compound & space group & case & method & remark & result \\
\hline
alpha-quartz silicon dioxide & - & Tc substituting for Si, charge -1, spin 2, about C2 symmetry, nucleus: O with 2 Si at 1.60 to 1.62 Å, 3.54 Å from the atom with the most spin, mean of 2 alike & HSE06 & - & ¹⁷O HFC principal value Aii (lowest in magnitude) -0.20 MHz; principal component of A(¹⁷O) with the second-largest magnitude -0.23 MHz; ¹⁷O HFC principal value Aii (greatest in magnitude) -0.90 MHz; A_iso^core(¹⁷O) 0.04 MHz \\
an extra Rh atom in amorphous GeS2 & - & charge +1, Fermi level at mid-gap, mean over cells' lowest sites & DD-PBE0 on r2SCAN geometries & not checked against measurements; a learned potential made the glass; the guest binds to a flaw of the glass in some cells; the glass settled further in some cells & solution energy relative to a free Rh atom -4.67 eV \\
amorphous In-Ga-Zn-O (In:Ga:Zn = 2:1:3) & - & O atom (bonded to 3 In; 3.60 Å from the defect) at an O vacancy holding two H (charge +2; as one H on metal and a hydroxyl; the missing O was bonded to 1 Ga and 3 Zn; nearest metals Zn at 1.9 Å, Zn at 2.0 Å, Zn at 2.3 Å, Ga at 3.1 Å and Zn at 3.4 Å) & HSE06 on r2SCAN geometries & such values missed their lab check; a learned potential made the glass & nuclear quadrupole coupling constant C_Q of ¹⁷O 4.98 MHz \\
α-Al2O3 & R-3c & Mg on Al's site next to Zr on Al's site, in its lowest form at each charge & r²SCAN & the supercell may bias an open shell's anisotropy; not checked against measurements & lowest eigenvalue of the elastic dipole tensor in charge state -1, with the Fermi level at the VBM (positive for lattice expansion) 18.1 eV; intermediate principal component of the defect elastic dipole in charge state -1, Fermi energy at the valence-band maximum, positive for a defect that expands the host 30.1 eV; largest elastic dipole eigenvalue at charge -1, Fermi energy at the valence-band maximum (positive if the lattice expands) 32.9 eV \\
the reaction HI* → H* + I* on Ir(111) precovered with 7.8 Cl per nm² & - & 1.03 nm² cell & harmonic transition-state theory on r2SCAN+rVV10//rev-vdW-DF2 & the same calculation in rev-vdW-DF2 missed its lab check on clean surfaces' barriers; the search may have missed a lower arrangement of the layer; any barrier to entering the layer is left out & decadic logarithm of the reactive sticking coefficient at 300 °C in the absence of blocking by the layer -0.9 \\
SrF2(111) & - & reaction Sr(NH2)* + F* + NH3(g) → Sr(NH2)2* + HF(g) at a top Sr atom (originally bonded to 7 F), 1.29 nm² cell & RPBE//r2SCAN+rVV10 & not checked against measurements & reaction energy for uptake of the ligand 2.04 eV \\
diffusion of the pair of substitutional P and a vacancy on Si sites along the (113) twin boundary in C54 TiSi2 & - & taking a as the shortest and c as the longest cell axis & r²SCAN & not checked against measurements & E_seg relative to the same defect in bulk TiSi₂ (negative = bound) -1.76 eV \\
tungsten monocarbide & P6̄m2, hexagonal & Clᵢ migration, in its stable configuration Cl displaces C and occupies its site, at the highest-energy transition state for 3D diffusion, Cl coordinated by 4 C and 4 W & r²SCAN & - & net Bader charge of chlorine -0.66 e; Cl Bader volume 10.5 Å^3 \\
organosilicate glass (SiCOH) with CH3/Si = 1/3 (Si₃₀C₁₀O₅₅H₃₀ model) & - & reaction Si-CH3 + H2S → Si-SH + CH4 of one molecule with one Si-CH3 bond, before exposure to the molecule, at one typical 1.84 Å bond joining the target Si (neighbors: 3 O, 1 C) to the leaving C (neighbors: 3 H, 1 Si, angles to this bond 110°, 111° and 111°) & r2SCAN+rVV10 & the glass is a bond-switching model & Bader effective charge of the Si being attacked 3.15 e; Bader charge on the leaving C atom -0.76 e \\
wurtzite aluminium nitride & P6₃mc, hexagonal & Be–Zr defect pair (Be_Al–Zr_Al), charge +1, spin 1/2, about C1 symmetry, nucleus: Al with 4 N at 1.87 to 1.90 Å, 1.89 Å from the atom with the most spin, the lower in isotropic coupling's size of 2 such & HSE06 & the isotropic part lacks core polarization & ²⁷Al isotropic hyperfine coupling constant -27.4 MHz; ²⁷Al anisotropic hyperfine constant b (A∥ = a + 2b) 1.06 MHz \\
an extra Pd atom in amorphous Ti37Al27C36 & - & relaxed from the largest voids, mean over sites & r²SCAN & this method missed its lab check; a learned potential made the glass; an estimate, as the glass settled further at some sites; single hops understate the barrier to diffusion & transition-state solution energy for the easiest hop, relative to bulk palladium -0.16 eV \\
2H polytype of WS₂ (P63/mmc) with fluorine replacing 6.25% of the sulfur (2.3×10²¹ dopant atoms per cm³) & - & bulk layered crystal, periodic neutral dopants, undoped r2SCAN+rVV10 lattice, site symmetry m, no SOC & TASK on r2SCAN+rVV10 geometries & not checked against measurements; another form is close in energy, and other methods may prefer it; the conduction band edge is ill-defined & majority-spin energy shift due to doping of the lowest-lying state of the split conduction band bottom -0.226 eV; spectral weight carried by the lowest component of the split majority-spin conduction band edge 21 %; doping-induced shift of the second-lowest majority-spin CBM sublevel -0.033 eV; percentage spectral weight of the second-lowest split CBM level, majority-spin channel 16 %; doping-induced energy shift of the 3rd-lowest sublevel of the split conduction band edge, majority spin 0.049 eV; percentage spectral weight of the third-lowest split CBM level, majority-spin channel 23 % \\
[Ga(H₂O)₆]3+ + C₆H₁₈N₄ = [Ga(C₆H₁₉N₄)(OH)(H₂O)₂]3+ + 3 H₂O (aqueous) & - & ligand, in any protonation state: triethylenetetramine & ωB97M-V/SMD//B3LYP-D4 with 12 explicit outer waters & this method missed its lab check; the method's mean absolute error on like measurements is 2.5 log units & log K for binding at 25 °C 22.2; standard reaction free energy ΔG° at 25 °C -126.8 kJ mol⁻¹ \\
La₂Si₂O₇ with an amorphous structure & - & reaction Si-O + H2 → Si-H + H-O of one molecule with one Si-O bond, site: 1.61 Å Si–O bond (typical), attacked Si CN 4 (O), leaving O with 1 Si and 2 La neighbours at 100° and 143° to the bond, molecule present, not yet reacted & r2SCAN+rVV10 & a learned potential made the glass & Bader effective charge of the Si being attacked 3.22 e; Bader charge on the leaving O atom -1.53 e; AIM charge on the attacking hydrogen atom from the reactant molecule -0.07 e; AIM charge on the hydrogen atom being transferred 0.05 e \\
OSG network (SiCOH) of composition Si₃₂C₁₆O₄₈H₃₂ whose bridging units are 25% CH₂ & - & one HF molecule, at one cell's bottleneck, in a ring of 11 Si, 5 C and 6 O atoms, centred 1.52 Å from the nearest atom of the undisturbed glass, closest contact F to H 2.17 Å, at the transition state & r2SCAN+rVV10 & the glass is a bond-switching model & harmonic vibrational frequency of the guest's highest mode with the glass atoms frozen 3910 cm^-1; harmonic wavenumber ν̃ of the 2nd highest guest mode in a rigid glass matrix 500 cm^-1; ω_harm of the guest (3rd highest mode, fixed host) 180 cm^-1; harmonic vibrational frequency of the guest's 4th highest mode with the glass atoms frozen 110 cm^-1; harmonic vibrational frequency of the guest's 5th highest mode with the glass atoms frozen 70 cm^-1 \\
w-Zn₀.₆₇Mg₀.₃₃O with 2.08% S on the anion sublattice & - & σ = 0, Zn₃₂Mg₁₆O₄₇S SQS (one configuration), lowest path found for P reversal of 48 f.u., no constraint on the path & HSE06 on r2SCAN+rVV10 geometries & - & computed electronic band gap (at the transition state) 3.2 eV \\